First-principles data

Within optB86b-vdW, neutral hydrogen at an interstitial site (H_i) in Fr3As (P63/mmc, #194) (24-atom cell) (remark: doubtful) is found to have a density of electronic states g(E) within roughly 0.4 eV on either side of the Fermi level of 0.948 states/eV per atom.

A neutral tin antisite on the selenium site (Sn_Se) (next to 3 In and 1 Mg) in MgSnIn4Se8 (R3m, #160) (28-atom cell) was studied in rev-vdW-DF2, where its density of electronic states g(E) within roughly 0.4 eV on either side of the Fermi level equals 0.284 states/eV per atom.

Within LDA, a sheet of GaBNP (C2/m) (2 layers) is found to have a VBM depth below vacuum of 5.80 eV.

Within HSE03, NiGeO3 (11-20) (R-3, #148) (7.4 Å film) is found to have a VBM depth below vacuum of 7.85 eV.

Within r2SCAN+D3(BJ)-ATM, chlorine at the sulfur position (Cl_S) in a sheet of MoSSe (1 in 12) (remark: doubtful) is found to have an electron work function of 4.43 eV.

Within HSE06, HfTaMn2 (110) (P4/mmm, #123) (6.5 Å film) is found to have a magnetic moment of 0.95 μB/atom.

Within HSE06, S substituting for O (site 3 of 4) in TiSi3O8 (P3) (1 in 24) (remark: doubtful: it includes the strain energy of another functional's geometry) is found to have a substitution energy of 3.44 eV.

PdAu8Zn6 (R-3, #148) was studied in SevenNet-0 (machine-learned potential), where its V/N equals 17.8 Å³/atom.

Arsenic at the tellurium position (As_Te) in CuAlSTe (Cc, #9) (1 in 10) was studied in MACE-MPA-0 (machine-learned potential), where its substitution energy equals 0.46 eV.

Within MVS, NbMoN (101) (P4/nmm, #129) (11.4 Å film) is found to have an electron work function of 4.37 eV.

Y3AgPd8Bi4 (I4/mmm, #139) was studied in PET-MAD-S 1.6 (machine-learned potential), where its enthalpy of formation equals -0.51 eV/atom.

Within HISS, K2HOBr (010) (P21/m, #11) (6.3 Å film) is found to have a CBM depth below vacuum of 1.15 eV.

Within r2SCAN, BaAuSn (100) (Imm2, #44) (4.9 Å film) is found to have a CBM depth below vacuum of 2.59 eV.

Within MS-PBEl, silver at the platinum position (Ag_Pt) in Ru2PtCuAl2 (P4/mmm, #123) (1 in 4) is found to have a substitution energy of 1.66 eV.

The (010) surface of La3GaSi (P21/m) (9.7 Å film) was studied in r2SCAN (remark: doubtful: it includes the strain energy of another functional's geometry), where its surface formation energy equals 0.92 J m⁻².

trirutile-type NiTa2O6 (100) (7.1 Å film) was studied in r2SCAN+rVV10, where its VBM depth below vacuum equals 7.45 eV.

Within PET-OMat-S (machine-learned potential), W2Al5 (P4/mbm, #127) is found to have an enthalpy of formation of -0.09 eV/atom.

An atomically thin sheet of Si2Te2I (P-1, #2) (1 layer) was studied in SCAN, where its CBM depth below vacuum equals 3.37 eV.

A neutral titanium antisite on the iridium site (Ti_Ir) in Ti2CrIr (P4/mmm, #123) (32-atom cell, from the pure elements) was studied in PET-OMat-S (machine-learned potential), where its E_form equals 2.56 eV.

Within PBEsol+SOC, NaDySe2 (11-20) (R-3m, #166) (4.1 Å film) is found to have a largest local magnetic moment (spin contribution) of 4.672 μ_B and a maximum absolute local orbital moment of 2.633 μ_B.

A neutral cobalt antisite on the niobium site (Co_Nb) in NbRhCoGa (I-4m2, #119) (32-atom cell, from the pure elements) was studied in r2SCAN, where its E_form equals 1.60 eV.

Within HSE06, Mg2Cd3ZnTe6 (Cm, #8) is found to have a calculated largest spacing between adjacent energy levels near the Fermi level of 2.047 eV and a calculated energy of the lowest unoccupied state relative to the highest occupied state of 2.047 eV.

CaTaGe (101) (P4/nmm, #129) (14.3 Å film) was studied in LDA (remark: doubtful: it includes the strain energy of another functional's geometry), where its surface formation energy equals 1.83 J m⁻².

Within EAM (force field), Co3NiCu3 (I4mm, #107) is found to have an arithmetic mean of the Voigt and Reuss shear moduli of 62.76 GPa, a Hill Young's modulus EH of 164.4 GPa, an elastic stiffness c11 of 257.8 GPa, an elastic stiffness c12 of 58.82 GPa, an elastic stiffness c13 of 119.2 GPa and an elastic stiffness c33 of 184.1 GPa.

TaRuPt4 (F-43m, #216) was studied in PBEsol, where its enthalpy of formation equals 0.01 eV/atom.

LaCoC (010) (P21/c, #14) (12.5 Å film) was studied in r2SCAN+rVV10, where its density of electronic states g(E) within roughly 0.2 eV on either side of the Fermi level equals 0.426 states/eV per atom.

TaNb6Mo2 (100) (C2/m, #12) (19.5 Å film) was studied in HSE06 (remark: doubtful: it includes the strain energy of another functional's geometry), where its surface formation energy equals 3.01 J m⁻².

Au4In3Sb3 (P3m1, #156) was studied in PBEsol, where its bulk modulus K equals 85 GPa.

Within PBEsol, the (10-10) surface of Ba2YS3 (P-3m1) (14.4 Å film) is found to have a density of electronic states g(E) within roughly 0.2 eV on either side of the Fermi level of 0.325 states/eV per atom.

Al substituting for Fe (site 1 of 2) in Rb4K2Fe2O5 (Cm) (1 in 4) was studied in r2SCAN, where its calculated largest spacing between adjacent energy levels near the Fermi level equals 0.854 eV and its calculated energy of the lowest unoccupied state relative to the highest occupied state equals 0.452 eV.

Within mBEEF, a neutral Te interstitial in Hf5Se7Te3 (Cm) (30-atom cell, from the pure elements) (remark: doubtful: it includes the strain energy of another functional's geometry) is found to have an E_form of 2.31 eV.

Within PBEsol, Ba6HfO8 (Fm-3m, #225) is found to have an enthalpy of formation of -2.89 eV/atom.